Simulation summary

anatase TiO2 in I41/amd, no. 141, substitutional Au impurity at the Ti site, 1 of 10 replaced; LDA (remark: doubtful: it includes the strain energy of another functional's geometry); substitution energy E_sub: 11.2 eV
La3GaC in C2/m; GGA-PBEsol; D(E) averaged from about 0.4 eV below to about 0.4 eV above E_F: 0.799 states/eV per atom
Mg3Y2Cu in R-3m, no. 166, neutral Y vacancy defect, simulation box of 24 atoms; r²SCAN+D3(BJ)+SOC; D(E) averaged from about 0.4 eV below to about 0.4 eV above E_F: 0.804 states/eV per atom
Ru5Rh (001) surface in C2/m, no. 12, slab thickness = 8.5 Å; r²SCAN; average distance from each atom to its closest neighbor: 2.582 Å; film thickness (nucleus to nucleus): 6.354 Å; shortest interatomic distance d_min: 2.553 Å